compound, space group, method, unscreened plasma energy of the conduction electrons [eV], "minimum principal-axis bare plasma energy ħω_p,min [eV]", localised surface plasmon Q factor (−ε_1/ε_2) for 633 nm light, solar absorptance of an opaque sample [%], visible light transmittance of a 10 nm film [%], hyperbolic window width [eV]
orthorhombic IrCoSc, Imma, r²SCAN, 3.83, 3.72, 0.14, 38, 17, 0.00